C54-TiSi2, averaged over orientations, single crystal with fully diffuse surfaces, with a the shortest axis and c the longest / RPBE + a Boltzmann size-effect model (remark: not checked against measurements; its bulk resistivity comes from a calculation that missed its lab check) / thin-film resistivity at 295 K and 5 nm thickness: 24.5 uOhm cm / thin-film resistivity at 295 K and 10 nm thickness: 18.5 uOhm cm / thin-film resistivity at 295 K and 20 nm thickness: 15.3 uOhm cm / thin-film resistivity at 295 K and 50 nm thickness: 13.3 uOhm cm
ZrTi2H4 (Fd-3m), r2SCAN structure / LAK (remark: its Fermi surface is small, so slight doping could change this greatly) / ballistic conductance per unit area across the (001) plane: 0.0291 ×10¹⁵ S/m² / ballistic conductance per unit area across the (110) plane: 0.0298 ×10¹⁵ S/m² / ballistic conductance per unit area across the (111) plane: 0.0295 ×10¹⁵ S/m²
amorphous In-Ga-Zn oxide (In:Ga:Zn = 4:2:3), Zn atom (bonded to 4 O at 1.89 to 2.07 Å), defect-free, quenched sample 2 / HSE06 on r²SCAN geometries (remark: such values missed their lab check; a learned potential made the glass) / ⁶⁷Zn NMR quadrupolar coupling parameter C_Q: 26.0 MHz
aqueous cleavage of the Si-O bond of Si(C(CH3)3)(OH)2-OSiH3 (a cluster model of a low-k film or a silane's monolayer) by F⁻, 3 further explicit waters, etchant at 1 mol/L, associative path / LC-ωPBE-D3(BJ)/SMD//B3LYP-D4 (remark: this method missed its lab check) / free energy of the pre-reaction complex with respect to the isolated reactants at 25 °C: 24.9 kJ mol⁻¹ / G_rel of the 1st TS (forming Si–F bond, 25 °C, zero at separated reactants): 78.5 kJ mol⁻¹ / Gibbs energy of the addition intermediate at 25 °C measured from the isolated reactants: 59.9 kJ mol⁻¹ / G_rel(TS2) at 25 °C (Si–O bond rupture, isolated reactants = 0): 96.8 kJ mol⁻¹ / G(product complex) − G(separated reactants) at 25 °C: 45.2 kJ mol⁻¹
θ-Al2O3 (C2/m), vacancy of O, charge -1, spin 1/2, on the O site with 3 Al at a mean 1.79 Å, about Cs symmetry, nucleus: Al with 3 O at 1.81 to 1.88 Å and 1 Al at 2.46 Å, 3.04 Å from the atom with the most spin, mean of 2 alike / HSE06 (remark: the isotropic part lacks core polarization) / smallest-magnitude principal value of the ²⁷Al hyperfine tensor: 137 MHz / principal ²⁷Al hyperfine coupling of second-largest magnitude: 144 MHz / largest-magnitude principal component of A(²⁷Al): 210 MHz
zinc-blende AlP (F-43m), interstitial Cl / HSE06 (remark: a lower state may be missing; this method missed its lab check) / highest stable charge state: 1 e / lowest thermodynamically stable charge state: -1 e
bare (111) face of copper, reaction [C2H3O2]* + HfI4 → I* + [C2H3O2]HfI3* at a full inhibitor layer of acetic acid (bound by AcOH → C2H3O2* + ½ H2; 6.7 per nm²), less one molecule per cell,, 1.48 nm² cell, gas at 10 Pa / transition-state theory on r²SCAN+rVV10 (remark: not checked against measurements; from a constrained structure, not a true saddle; the top may be a constrained point on the way into the layer; with estimated vibrations) / common logarithm of the net per-site reaction rate in s⁻¹ at 150 °C, competition from other reactions ignored: 0.6 / common logarithm of the net per-site reaction rate in s⁻¹ at 250 °C, competition from other reactions ignored: 0.5 / common logarithm of the net per-site reaction rate in s⁻¹ at 350 °C, competition from other reactions ignored: 0.4
gold thallium antimonide (AuTlSb) (Pna2_1, no. 33), r2SCAN structure, axes c < a < b / PBEsol (remark: without dispersion, so weakly bound layers or chains may lie too far apart) / average Fermi velocity: 5.06 ×10⁵ m/s